Simulation summary

Crystal & Space group & Case & Method & Remark & Volume [Å³ per atom] \\
\hline
Mn5Ga2Ge & I-4m2 & -1% biaxial strain in the (001) plane & MACE-MPA-0 (machine-learned potential) & not the ground state & 13.0 \\
V₃PbC & Cmcm & 16 GPa & DFT (PBEsol) & - & 12.7 \\